amorphous InGaZnO4, H on metal at an O vacancy holding one H (charge +1)
functional: LAK on r2SCAN geometries
remark: such values missed their lab check, which had only other elements; a learned potential made the glass; some sites aren't minima in HSE06; some sites include a lasting rearrangement of the glass
size of the quadrupole coupling C_Q of ²H (mean over the 8 sites where it's bonded to 2 In): 0.054 MHz
size of the quadrupole coupling C_Q of ²H (mean over the 7 sites where it's bonded to 1 In and 1 Ga): 0.058 MHz
size of the quadrupole coupling C_Q of ²H (mean over the 3 sites where it's bonded to 1 In, 1 Ga and 1 Zn): 0.062 MHz
size of the quadrupole coupling C_Q of ²H (mean over the 9 sites where it's bonded to 1 In and 1 Zn): 0.055 MHz
size of the quadrupole coupling C_Q of ²H (mean over the 3 sites where it's bonded to 1 In and 2 Zn): 0.036 MHz
size of the quadrupole coupling C_Q of ²H (mean over the 3 sites where it's bonded to 2 Zn): 0.063 MHz

non-crystalline In–Ga–Zn oxide with [In]:[Ga]:[Zn] = 3:1:2, hydroxyl's H at interstitial H (charge +1)
functional: DFT-r2SCAN
remark: such values missed their lab check, which had only other elements; a learned potential made the glass; some sites aren't minima in HSE06; some sites include a lasting rearrangement of the glass
²H quadrupole coupling e²qQ/h (C_Q), average magnitude over 22 sites: 0.242 MHz
smallest ²H NMR quadrupolar coupling magnitude C_Q in a set of 22 sites: 0.105 MHz
max. absolute ²H QCC (C_Q, 22 sites): 0.305 MHz
standard deviation (1σ) of the magnitude of the ²H quadrupolar coupling constant C_Q over 22 sites: 0.049 MHz
size of the quadrupole coupling C_Q of ²H (mean over the 3 sites where its O is bonded to 2 In): 0.245 MHz
absolute ²H quadrupole coupling constant C_Q, averaged over the 7 sites where the attached O is coordinated by 2 In and 1 Zn: 0.245 MHz

a-Ga-Zn-O (cation ratio Ga:Zn = 5:1), H on metal at an O vacancy holding one H (charge -1; with two electrons trapped on metals)
functional: HSE06 on r2SCAN geometries
remark: such values missed their lab check, which had only other elements; a learned potential made the glass; most sites are probably less stable than at charge +1
²H quadrupole coupling e²qQ/h (C_Q), average magnitude over 6 sites: 0.095 MHz
smallest ²H NMR quadrupolar coupling magnitude C_Q in a set of 6 sites: 0.067 MHz
max. absolute ²H QCC (C_Q, 6 sites): 0.111 MHz
standard deviation (1σ) of the magnitude of the ²H quadrupolar coupling constant C_Q over 6 sites: 0.018 MHz

non-crystalline In–Ga–Zn oxide with [In]:[Ga]:[Zn] = 4:1:1, H on metal at an O vacancy holding two H (charge +2)
functional: HSE06 on r2SCAN geometries
remark: such values missed their lab check, which had only other elements; a learned potential made the glass; some sites include a lasting rearrangement of the glass
²H quadrupole coupling e²qQ/h (C_Q), average magnitude over 4 sites: 0.032 MHz
smallest ²H NMR quadrupolar coupling magnitude C_Q in a set of 4 sites: 0.018 MHz
max. absolute ²H QCC (C_Q, 4 sites): 0.051 MHz
standard deviation (1σ) of the magnitude of the ²H quadrupolar coupling constant C_Q over 4 sites: 0.015 MHz

non-crystalline In–Ga–Zn oxide with [In]:[Ga]:[Zn] = 2:1:1, H on metal at an O vacancy holding one H (charge +1)
functional: LAK on r2SCAN geometries
remark: such values missed their lab check, which had only other elements; a learned potential made the glass; some sites include a lasting rearrangement of the glass
size of the quadrupole coupling C_Q of ²H (mean over the 4 sites where it's bonded to 2 In and 1 Zn): 0.032 MHz
size of the quadrupole coupling C_Q of ²H (mean over the 3 sites where it's bonded to 1 In and 1 Ga): 0.065 MHz

amorphous In-Ga-Zn oxide (In:Ga:Zn = 3:1:1), H on metal at an O vacancy holding one H (charge +1)
functional: DFT-r2SCAN
remark: such values missed their lab check, which had only other elements; a learned potential made the glass; some sites include a lasting rearrangement of the glass
²H quadrupole coupling e²qQ/h (C_Q), average magnitude over 12 sites: 0.052 MHz
smallest ²H NMR quadrupolar coupling magnitude C_Q in a set of 12 sites: 0.016 MHz
max. absolute ²H QCC (C_Q, 12 sites): 0.082 MHz
standard deviation (1σ) of the magnitude of the ²H quadrupolar coupling constant C_Q over 12 sites: 0.017 MHz
size of the quadrupole coupling C_Q of ²H (mean over the 3 sites where it's bonded to 2 In): 0.062 MHz
size of the quadrupole coupling C_Q of ²H (mean over the 4 sites where it's bonded to 1 In and 1 Ga): 0.052 MHz

non-crystalline In–Ga–Zn oxide with [In]:[Ga]:[Zn] = 10:1:1, hydroxyl's H at an O vacancy holding two H (charge +2)
functional: LAK on r2SCAN geometries
remark: such values missed their lab check, which had only other elements; a learned potential made the glass
²H quadrupole coupling e²qQ/h (C_Q), average magnitude over 4 sites: 0.231 MHz
smallest ²H NMR quadrupolar coupling magnitude C_Q in a set of 4 sites: 0.121 MHz
max. absolute ²H QCC (C_Q, 4 sites): 0.301 MHz
standard deviation (1σ) of the magnitude of the ²H quadrupolar coupling constant C_Q over 4 sites: 0.085 MHz

non-crystalline In–Ga–Zn oxide with [In]:[Ga]:[Zn] = 1:3:2, H on metal at interstitial H (charge -1)
functional: HSE06 on r2SCAN geometries
remark: such values missed their lab check, which had only other elements; a learned potential made the glass; some sites aren't minima in HSE06; some sites include a lasting rearrangement of the glass; most sites probably have a lower form
²H quadrupole coupling e²qQ/h (C_Q), average magnitude over 20 sites: 0.064 MHz
smallest ²H NMR quadrupolar coupling magnitude C_Q in a set of 20 sites: 0.036 MHz
max. absolute ²H QCC (C_Q, 20 sites): 0.088 MHz
standard deviation (1σ) of the magnitude of the ²H quadrupolar coupling constant C_Q over 20 sites: 0.015 MHz
size of the quadrupole coupling C_Q of ²H (mean over the 4 sites where it's bonded to 1 Ga): 0.074 MHz
size of the quadrupole coupling C_Q of ²H (mean over the 3 sites where it's bonded to 1 Ga and 1 Zn): 0.069 MHz

amorphous In-Ga-Zn oxide (In:Ga:Zn = 1:1:4), hydroxyl's H at interstitial H (charge +1)
functional: LAK on r2SCAN geometries
remark: such values missed their lab check, which had only other elements; a learned potential made the glass; some sites include a lasting rearrangement of the glass
²H quadrupole coupling e²qQ/h (C_Q), average magnitude over 15 sites: 0.225 MHz
smallest ²H NMR quadrupolar coupling magnitude C_Q in a set of 15 sites: 0.161 MHz
max. absolute ²H QCC (C_Q, 15 sites): 0.297 MHz
standard deviation (1σ) of the magnitude of the ²H quadrupolar coupling constant C_Q over 15 sites: 0.039 MHz
absolute ²H quadrupole coupling constant C_Q, averaged over the 3 sites where the attached O is coordinated by 1 Ga and 2 Zn: 0.202 MHz
absolute ²H quadrupole coupling constant C_Q, averaged over the 4 sites where the attached O is coordinated by 1 In and 2 Zn: 0.224 MHz

a-In-Zn-O (cation ratio In:Zn = 1:2), hydroxyl's H at interstitial H (charge -1; with two electrons trapped on metals)
functional: LAK on r2SCAN geometries
remark: such values missed their lab check, which had only other elements; a learned potential made the glass; most sites may ionize in a larger cell; some sites include a lasting rearrangement of the glass; most sites are probably less stable than at charge +1
²H quadrupole coupling e²qQ/h (C_Q), average magnitude over 8 sites: 0.240 MHz
smallest ²H NMR quadrupolar coupling magnitude C_Q in a set of 8 sites: 0.169 MHz
max. absolute ²H QCC (C_Q, 8 sites): 0.291 MHz
standard deviation (1σ) of the magnitude of the ²H quadrupolar coupling constant C_Q over 8 sites: 0.046 MHz

amorphous In₂O₃, H on metal at interstitial H (charge -1)
functional: HSE06 on r2SCAN geometries
remark: such values missed their lab check, which had only other elements; a learned potential made the glass; some sites include a lasting rearrangement of the glass; most sites probably have a lower form
²H quadrupole coupling e²qQ/h (C_Q), average magnitude over 16 sites: 0.054 MHz
smallest ²H NMR quadrupolar coupling magnitude C_Q in a set of 16 sites: 0.026 MHz
max. absolute ²H QCC (C_Q, 16 sites): 0.086 MHz
standard deviation (1σ) of the magnitude of the ²H quadrupolar coupling constant C_Q over 16 sites: 0.018 MHz

amorphous In-Ga-Zn oxide (In:Ga:Zn = 3:2:1), H on metal at interstitial H (charge -1)
functional: LAK on r2SCAN geometries
remark: such values missed their lab check, which had only other elements; a learned potential made the glass; some sites aren't minima in HSE06; some sites include a lasting rearrangement of the glass; most sites probably have a lower form
²H quadrupole coupling e²qQ/h (C_Q), average magnitude over 7 sites: 0.060 MHz
smallest ²H NMR quadrupolar coupling magnitude C_Q in a set of 7 sites: 0.039 MHz
max. absolute ²H QCC (C_Q, 7 sites): 0.084 MHz
standard deviation (1σ) of the magnitude of the ²H quadrupolar coupling constant C_Q over 7 sites: 0.016 MHz